Simulation summary

- α-Sn (Fd-3m, #227), (110)-oriented surface, slab thickness 4.6 Å, H-passivated: DFT (PBE) electron affinity 3.49 eV
- GeSe2 (P-3m1, #164), substitutional Cr on the Ge site (CrGe), on 1 of 9 sublattice sites: rev-vdW-DF2 net spin moment of the cell 2.388 μB, largest spin moment on one atom 2.417 μB
- Pt4GeSi (C2/m, #12): DFT-LDA density of states within about 0.2 eV of the Fermi level 0.250 states/eV per atom
- stishovite (SiO2) (P42/mnm, #136), (100)-oriented surface, thickness t = 10.6 Å: HSE06@PBE electron affinity 3.47 eV; vs experimental value: SiO2 (phase not stated): electron affinity 0.9 eV
- β-NaFeO2-type MgSiN2, (010)-oriented surface, thickness t = 13.0 Å: optB88-vdW ionization energy 5.58 eV
- full-Heusler NbFe2Al (Fm-3m, #225), neutral antisite Nb on the Al sublattice (NbAl), 32 atoms per supercell: DFT (PBE) (remark: doubtful: the moment doesn't fit the electron count, so bands are partly filled on this k-mesh) net spin moment of the cell 1.777 μB, largest spin moment on one atom 0.178 μB
- VSnSe4 (C2/m, #12): MACE-MPA-0 (machine-learned potential) (remark: doubtful: it includes the strain energy of another functional's geometry) energy of formation -0.43 eV/atom
- Cd2SnGeO6 (R3, #146): DFT (PBEsol) density 7.455 g/cm³, mean distance to the nearest neighbour 1.987 Å, lattice constant a 5.419 Å, lattice constant c 13.46 Å, mean distance from Cd to its 6 nearest neighbours 2.380 Å
- In6SbAs2P3 (P31m, #157): DFT (PBE) volume 29.0 Å³/atom
- InSc3Al2N6 (P3m1), Hg on the Sc site (site 2 of 3), 1 of 9 replaced: DFT (PBE) net spin moment of the cell 1.004 μB, largest spin moment on one atom 0.103 μB
- ZrTiS3Se (P3m1), I substituting for Se, 1 in 4: r²SCAN+D3(BJ) computed widest gap near the Fermi level 0.443 eV, computed gap between filled and empty levels 0.000 eV
- TiGaSb (Fdd2, #43), (100)-oriented surface, thickness t = 6.6 Å: DFT (PBEsol) mean distance to the nearest neighbour 2.667 Å, distance between the film's outermost nuclei 5.611 Å, shortest distance between two atoms 2.601 Å
- ScZrTiTaO8 (I-4, #82): DFT (PBE) density 6.284 g/cm³, mean distance to the nearest neighbour 1.985 Å, lattice constant a 5.023 Å, lattice constant c 10.33 Å, mean distance from Ti to its 4 nearest neighbours 1.860 Å, mean distance from Zr to its 4 nearest neighbours 2.073 Å
- SrPbTi2O6 (I4mm, #107), substitutional Nb on the Ti site (NbTi), on 1 of 6 sublattice sites: optB88-vdW computed widest gap near the Fermi level 1.927 eV, computed gap between filled and empty levels 0.000 eV; vs experimental value: Pb0.5Sr0.5TiO3 (alloy): optical gap 3.55 eV (film)
- Sc4InN5 (R-3m): PET-MAD-S 1.6 (machine-learned potential) elastic constant C44 126.5 GPa
- TaRuCoAl (P4mm, #99), (110)-oriented surface, thickness t = 4.4 Å: DFT (PBE) work function 4.65 eV
- zinc-blende CdSe (F-43m), (110) surface, 8.7 Å film: r2SCAN meta-GGA computed band gap 1.78 eV; vs experimental value: bulk CdSe (zincblende, F-43m): band gap 1.7 eV (300 K)
- CaCdF4 (C2/m, #12), (100)-oriented surface, thickness t = 12.5 Å: HSE06@PBE computed smallest direct gap 6.489 eV
- CsRbAl2As2O7 (Imm2, #44): DFT (PBEsol) energy of formation -2.18 eV/atom
- Ga2TeSe, neutral antisite Se on the Te sublattice (SeTe) in a sheet, 36 atoms per supercell: HSE06@PBE (remark: doubtful) ionization energy 6.10 eV
- TaNbSe8 (P422, #89), (100)-oriented surface, thickness t = 18.0 Å: DFT-LDA density of states within about 0.2 eV of the Fermi level 0.299 states/eV per atom
- TiVCu3In3 (P4mm, #99), neutral Ti vacancy (Vac_Ti), 32-atom cell, μ_i = μ_i(pure element): SCAN (remark: doubtful: it includes the strain energy of another functional's geometry) defect formation energy 0.65 eV
- YScAlN3 (P3m1, #156): PET-OMAD-S (machine-learned potential) volume 11.2 Å³/atom
- ScZrGa2Ge2 (Amm2, #38): r2SCAN meta-GGA density of states within about 0.4 eV of the Fermi level 0.404 states/eV per atom